Calculated properties

We ran HSE06 hybrid DFT on C on O's site next to N on O's site in HfZrO4 (Pc) (an ordered alloy, in its lowest form at each charge) (remark: its two charges lie on unlike sites or axes; not checked against measurements) and found that its Fermi level above E$_{V}$ at which the stable charge state changes between +3 and +1, for a hydrostatic volume change of -1.5% is 2.927 eV, its Fermi level above E$_{V}$ at which the stable charge state changes between +3 and +1, for a hydrostatic volume change of +1.5% is 2.976 eV, its ε(+3/+1) − E$_{VBM}$ at -2% biaxial (001) strain is 3.164 eV, its ε(+3/+1) − E$_{VBM}$ at +2% biaxial (001) strain is 2.767 eV, its ε(+3/+1) − E$_{VBM}$ under [100] uniaxial stress at -1% strain is 2.954 eV and its ε(+3/+1) − E$_{VBM}$ under [100] uniaxial stress at +1% strain is 2.945 eV.
When a Ga atom (bonded to 2 C, and to 2 Ru and Al of the surface) of intact adsorbed GaEt3 on clean RuAl(110) slab (surface coverage 1.00 nm⁻²) is calculated with RPBE ΔSCF on r2SCAN+rVV10 geometries (remark: its lab check passed, but had no case like this; partly dissociated, with a bond stretched by over 18%; its calibration, in a metal, may not carry over; at best metastable, as a reacted form is lower), the Ga 2p3/2 core-level binding energy relative to E$_{F}$ (calibrated against one experimental peak) is 1116.13 eV.
When the reaction cyclo[CH2CH2CH2CH2CH2CH2]* → cyclo[CH2CH2CH2CH2CH2CH]* + H* on Si-terminated hexagonal MoSi2(10-11) is calculated with RPBE//rev-vdW-DF2, the transition-state energy relative to the gas-phase reactant is 2.08 eV.
When the reaction C6H11O* + H* → C6H12O at a full inhibitor layer of 3-hexyne (bound by hexyne + H* → C6H11*; 2.8 per nm²) on Cu$_{2}$O(100) with 5.6 bridging OH/nm² (model of native copper oxide) (cell footprint 1.43 nm²) is calculated with HSE06-D3(BJ)//r2SCAN+rVV10 (remark: r2SCAN+rVV10 missed its lab check on layers' densities and losses), the activation energy is 1.59 eV, the reaction energy to the adsorbed products is 1.60 eV, the reaction energy to the separated products is 3.12 eV and the byproduct desorption energy, E$_{des}$ is 1.52 eV.